Simulation summary

Q: What does transition-state theory on r²SCAN+rVV10 give for HfCl4 adsorbed on a full inhibitor layer of (dimethylamino)trimethylsilane (bound by SiMe3(NMe2) + H* → SiC3H9* + C2H7N; 2.0 per nm²), less one molecule per cell, on β-Si3N4(0001) surface terminated with 6.0 OH nm⁻² and 6.0 NH nm⁻² (10 Pa gas pressure, 1.50 nm² cell) (remark: not checked against measurements; the slab has a lower form; with estimated vibrations)?
A: The log10 of the equilibrium fractional coverage of the molecular (non-dissociated) precursor state at 250 °C, ignoring its reactions is 0.0.

Q: What does transition-state theory on rev-vdW-DF2//r²SCAN+rVV10 give for H2O adsorbed on a full inhibitor layer of acetic acid (bound by AcOH → C2H3O2* + ½ H2; 5.6 per nm²) on clean (100)-oriented TiN surface (10 Pa gas pressure, 1.78 nm² cell) (remark: r2SCAN+rVV10 missed its lab check on layers' densities and losses)?
A: The log10 of the equilibrium fractional coverage of the molecular (non-dissociated) precursor state at 250 °C, ignoring its reactions is -5.9.

Task: estimate the transition-state theory on optB88-vdW//r²SCAN+rVV10 result for MoCl5 adsorbed on a full inhibitor layer of methanesulfonic acid (bound by MeSO3H → CH3SO3* + ½ H2; 6.1 per nm²) on clean W(110) surface (10 Pa gas pressure, 1.48 nm² cell) (remark: not checked against measurements; each molecule is taken to wait as the bound ion; the adsorbed precursor is ionized, so this holds only at about one per cell; with estimated vibrations).
Answer: log10 of the equilibrium fractional coverage of the molecular (non-dissociated) precursor state at 400 °C, ignoring its reactions -0.2

Q: What does transition-state theory on rev-vdW-DF2//r²SCAN+rVV10 give for MoO2Cl2 adsorbed on a full inhibitor layer of butylphosphonic acid (bound by BuPO3H2 + OH* → PC4H10O3* + H2O; 3.4 per nm²) on amorphous SiO2 with 4.1×10¹⁴ OH/cm² (10 Pa gas pressure, 1.45 nm² cell) (remark: not checked against measurements; one patch of a glass that a learned potential made; the slab has a lower form; with estimated vibrations)?
A: The log10 of the equilibrium fractional coverage of the molecular (non-dissociated) precursor state at 400 °C, ignoring its reactions is -8.8.

Task: estimate the transition-state theory on r²SCAN+rVV10 result for HfCl4 adsorbed on a full inhibitor layer of N,N-dimethylaniline (bound by PhNMe2 → C8H10N* + ½ H2; 1.9 per nm²) on clean Ru(0001) surface (10 Pa gas pressure, 1.57 nm² cell) (remark: not checked against measurements; with estimated vibrations).
Answer: log10 of the equilibrium fractional coverage of the molecular (non-dissociated) precursor state at 250 °C, ignoring its reactions -6.7

Task: estimate the transition-state theory on ωB97M-V//r²SCAN+rVV10 result for tetrakis(tert-butoxo)hafnium adsorbed on a full inhibitor layer of butanethiol (bound by BuSH + OH* → C4H9S* + H2O; 3.3 per nm²) on amorphous HfO2 with 6.7 OH per nm² (1.19 nm² cell, gas at 10 Pa) (remark: not checked against measurements; crowded by its periodic images; one patch of a glass that a learned potential made; with estimated vibrations).
Answer: log10 of the equilibrium fractional coverage of the molecular (non-dissociated) precursor state at 250 °C, ignoring its reactions -5.7

Q: What does transition-state theory on rev-vdW-DF2//r²SCAN+rVV10 give for MoO2Cl2 adsorbed on a full inhibitor layer of ethanethiol (bound by EtSH + OH* → C2H5S* + H2O; 4.5 per nm²), less one molecule per cell, on amorphous Al2O3 with 7.2×10¹⁴ OH/cm² (10 Pa gas pressure, 1.11 nm² cell) (remark: not checked against measurements; one patch of a glass that a learned potential made; the slab has a lower form; with estimated vibrations)?
A: The log10 of the equilibrium fractional coverage of the molecular (non-dissociated) precursor state at 400 °C, ignoring its reactions is -6.8.

Q: What does transition-state theory on ωB97M-V//r²SCAN+rVV10 give for MoO2Cl2 adsorbed on a full inhibitor layer of trimethoxy(propyl)silane (bound by Si(nPr)(OMe)3 + H* → SiC5H13O2* + CH4O; 1.6 per nm²), less one molecule per cell, on amorphous Ta2O5 with 4.7×10¹⁴ OH/cm² (10 Pa gas pressure, 1.27 nm² cell) (remark: not checked against measurements; one patch of a glass that a learned potential made; the slab has a lower form; with estimated vibrations)?
A: The log10 of the equilibrium fractional coverage of the molecular (non-dissociated) precursor state at 400 °C, ignoring its reactions is -4.8.